DFT results

* C2H8N6NiS2 in P21/c: MGGAC me* 3.02 m0
* Au2CoSn in P4/mmm: AM05+SOC calculated band gap 0.00 eV
* Sc2SbS in R-3m: LDA mean density of states in a window of roughly ±0.2 eV centred on EF 0.478 states/eV per atom, ⟨vF⟩ 4.689 10⁵ m/s, Hill shear modulus 55.27 GPa, Hill Young's modulus EH 139.1 GPa, elastic stiffness c11 156.7 GPa, elastic stiffness c12 48.81 GPa
* Zn2LaSi2 in P4/mmm: HSE06 calculated band gap 0.00 eV
* Ta2TiZrN4 in Pmm2: r2SCAN largest Ti–ligand distance in the first coordination shell 2.248 Å
* GaSnO3 in P-31m: PBEsol ΔEf -1.65 eV per atom
* CrSnInH6 in P-6m2: LDA mean density of states in a window of roughly ±0.2 eV centred on EF 0.150 states/eV per atom, spin polarization near the Fermi level -94.96 %, maximum spin magnetic moment on a single atom 0.689 μB
* Co3Rh3Mo2 in Amm2: PBEsol volumetric mass density 11.18 g/cm³, avg. NN distance rNN 2.546 Å, cell length a 4.199 Å, b lattice parameter 5.289 Å, unit-cell edge length c 9.065 Å, average Rh-site bond length (12 nearest neighbors) 2.618 Å